DFT results

Task: estimate the DFT-r2SCAN result for the recoil ejection of F from the surface of initially clean Mo(100) with 2.5 F atoms added per nm² (PKA: outermost F with 2 F–Mo bonds to the surface, direction: outward normal, cell: 0.79 nm², temperature: 0 K).
Answer: mean length of its F-Mo bonds to the surface before the kick 2.14 Å, q(F) of the kicked atom (Bader partitioning, before recoil) -0.69 e and avg. Bader charge (bonded Mo neighbors, pre-kick) 0.26 e